DFT results

zirconium trialuminide [I4/mmm], Zr_{Al}, DO23 phase, 4-fold site with -4m2 symmetry by DFT-r2SCAN => relaxation volume in a 128-site supercell 11.1 Å³, Bader charge of the Zr antisite atom 0.84 e
α-quartz SiO2 [P3221], interstitial Au, in its lowest form at each charge by DFT-HSE06 (remark: not checked against measurements) => Ω_rel for q = +1 with EF at the valence-band maximum 23.5 Å³, trace of the relaxation volume tensor for q = +1, EF at the CBM 40.4 Å³, change in formation energy per unit tensile biaxial strain in the (001) plane for charge state +1 with the Fermi level at the valence band maximum -95 meV/%, dE_f/dε for uniaxial stress ∥ [100] (ε > 0 in tension, q = +1, EF = E_VBM, min. over orientations) -55 meV/%, max. dE_f/dε over orientations (uniaxial stress ∥ [100], tensile ε > 0, q = +1, EF = E_VBM) -26 meV/%
Ru2Al3 [I4/mmm], Co on Ru's site by DFT-r2SCAN => relaxation volume in a 245-site supercell -3.4 Å³, d_min(defect–Al) 2.48 Å, Q_Bader(Co), defect atom -1.76 e
monoclinic hafnia, C_{O}, ground-state configuration in each charge state by DFT-r2SCAN (remark: not checked against measurements) => Ω_rel for q = +1 with EF at the valence-band maximum 2.3 Å³, trace of the relaxation volume tensor for q = +1, EF at the CBM 3.2 Å³
sinoite (disilicon dinitride oxide), Ni_{Si}, ground-state configuration in each charge state by DD-r2SCAN (remark: not checked against measurements) => Ω_rel for q = -1 with EF at the valence-band maximum 9.1 Å³, trace of the relaxation volume tensor for q = -1, EF at the CBM -1.0 Å³
fcc aluminum, vanadium at a substitutional site by DFT-PBEsol (remark: this method missed its lab check) => trace of the relaxation volume tensor -6.3 Å³, formation energy sensitivity to equibiaxial tensile strain in the (111) plane, ∂E_form/∂ε 36 meV/%, slope of defect formation energy vs. axial tensile strain, uniaxial stress in the [100] direction 10 meV/%
tantalum carbide [Fm-3m], B at a vacancy trap on the Ta sublattice, boron with 3 C in its first coordination shell by DFT-r2SCAN (remark: rough, from a coarse k-mesh) => trace of the relaxation volume tensor -2.0 Å³
cubic gallium arsenide, Mg_{i}, minimum-energy geometry along the jump path by DFT-PBEsol (remark: a rival form or path lies close; the same calculation in r2SCAN missed its lab check) => Ω_rel for q = +2 with EF at the valence-band maximum 21.8 Å³, trace of the relaxation volume tensor for q = +2, EF at the CBM 56.1 Å³
diamond (carbon), B_{C}, ground-state configuration in each charge state by DFT-HSE06 => Ω_rel for q = -1 with EF at the valence-band maximum 1.8 Å³, trace of the relaxation volume tensor for q = -1, EF at the CBM 0.9 Å³, change in formation energy per unit tensile biaxial strain in the (001) plane for charge state -1 with the Fermi level at the valence band maximum -93 meV/%, rate of change of formation energy with axial tensile strain, stress applied along [110] only, charge -1, electron chemical potential at the valence band maximum -46 meV/%
4H-silicon carbide, Y_{Si}, ground-state configuration in each charge state by DFT-r2SCAN (remark: the spin is unsure; not checked against measurements) => Ω_rel for q = +1 with EF at the valence-band maximum 13.9 Å³, trace of the relaxation volume tensor for q = +1, EF at the CBM 14.2 Å³, change in formation energy per unit tensile biaxial strain in the (001) plane for charge state +1 with the Fermi level at the valence band maximum -434 meV/%, dE_f/dε for uniaxial stress ∥ [100] (ε > 0 in tension, q = +1, EF = E_VBM, min. over orientations) -176 meV/%, max. dE_f/dε over orientations (uniaxial stress ∥ [100], tensile ε > 0, q = +1, EF = E_VBM) -172 meV/%
monoclinic ZrO2 [P21/c], Mg on Zr's site next to a vacancy of O, in its lowest form at each charge by DD-r2SCAN (remark: not checked against measurements) => V_rel (q = 0) -1.0 Å³, dE_f/dε for biaxial strain in the (001) plane, tension positive, q = 0 62 meV/%, strain derivative of the defect formation energy under uniaxial tension along [100], charge state 0 -24 meV/%
pentamolybdenum trisilicide [I4/mcm], Cl substituting for Mo in an off-center position, molybdenum site at Wyckoff position 4b by DFT-r2SCAN => relaxation volume in a 192-site supercell 3.1 Å³, d_min(defect–Mo) 2.38 Å, distance of the Cl defect atom from the centre of its site 0.90 Å, Q_Bader(Cl), defect atom -0.80 e
nickel monoaluminide [Pm-3m], Ni_{Al} by DFT-r2SCAN => relaxation volume in a 108-site supercell -3.2 Å³, Bader charge of the Ni antisite atom -0.21 e
Cu [Fm-3m], Sc on Cu's site by DFT-PBEsol (remark: this method missed its lab check) => trace of the relaxation volume tensor 8.8 Å³, formation energy sensitivity to equibiaxial tensile strain in the (111) plane, ∂E_form/∂ε -117 meV/%, slope of defect formation energy vs. axial tensile strain, uniaxial stress in the [100] direction -16 meV/%
HfZrO4 [Pc], Al on Hf's site next to F on O's site, an ordered alloy, in its lowest form at each charge by DFT-HSE06 (remark: not checked against measurements) => Ω_rel for q = -1 with EF at the valence-band maximum 1.0 Å³, trace of the relaxation volume tensor for q = -1, EF at the CBM -0.7 Å³
rutile germania [P42/mnm], H_{i}–V_{Ge} complex, ground-state configuration in each charge state by DD-r2SCAN (remark: not checked against measurements) => Ω_rel for q = -2 with EF at the valence-band maximum 5.8 Å³, trace of the relaxation volume tensor for q = -2, EF at the CBM -10.9 Å³
TaSi2 [P6222], W on Si's site by DFT-r2SCAN => relaxation volume in a 243-site supercell 6.7 Å³, d_min(defect–Si) 2.62 Å, distance of the W defect atom from the centre of its site 0.17 Å, Q_Bader(W), defect atom -0.07 e
L12 Al3Sc [Pm-3m], Zr on Sc's site by DFT-r2SCAN (remark: not checked against measurements) => trace of the relaxation volume tensor -0.4 Å³, formation energy sensitivity to equibiaxial tensile strain in the (001) plane, ∂E_form/∂ε 3 meV/%, slope of defect formation energy vs. axial tensile strain, uniaxial stress in the [100] direction 1 meV/%
TiAl3 [I4/mmm], O migration by the interstitial mechanism, at the highest saddle for diffusion in three dimensions, O next to 2 Al by DFT-r2SCAN (remark: rough, from a coarse k-mesh) => trace of the relaxation volume tensor 8.1 Å³
diamond cubic Si [Fd-3m], Ga on Si's site next to Zn on Si's site, in its lowest form at each charge by DD-r2SCAN => V_rel (q = 0) 7.4 Å³, min. slope of formation energy vs. (001) biaxial tensile strain across orientational variants of the defect, charge 0 -88 meV/%, (dE_f/dε_∥)_max over orientations, (001) biaxial strain, tension positive, q = 0 -43 meV/%, strain derivative of the defect formation energy for uniaxial stress along [110] (tensile strain positive), charge state 0, minimum over defect orientations -102 meV/%, maximum ∂E_form/∂ε over orientations, uniaxial tension along [110] with lateral relaxation, charge state 0 20 meV/%
titanium disilicide [Fddd], migration of the N interstitial, axes a, b, c in order of increasing length, highest-energy saddle-point configuration for migration in the (001) plane, 3 Si and 2 Ti around N by DFT-r2SCAN (remark: rough, from a coarse k-mesh) => trace of the relaxation volume tensor 10.1 Å³
α-aluminum oxide [R-3c], Cl_{i}, minimum-energy geometry along the jump path by DFT-r2SCAN (remark: a rival form or path lies close; not checked against measurements) => Ω_rel for q = +1 with EF at the valence-band maximum 21.7 Å³, trace of the relaxation volume tensor for q = +1, EF at the CBM 29.7 Å³
InGaZnO4 [P2/m], Si on Ga's site next to a vacancy of O, with its cations ordered, in its lowest form at each charge by DD-r2SCAN (remark: the pair may not be bound; not checked against measurements) => Ω_rel for q = +3 with EF at the valence-band maximum 7.9 Å³, trace of the relaxation volume tensor for q = +3, EF at the CBM 18.9 Å³, change in formation energy per unit tensile biaxial strain in the (001) plane for charge state +3 with the Fermi level at the valence band maximum 225 meV/%, rate of change of formation energy with axial tensile strain, stress applied along [100] only, charge +3, electron chemical potential at the valence band maximum 9 meV/%
bixbyite indium(III) oxide, Cu_{In}, ground-state configuration in each charge state by DD-r2SCAN (remark: not checked against measurements) => V_rel (q = 0) -8.8 Å³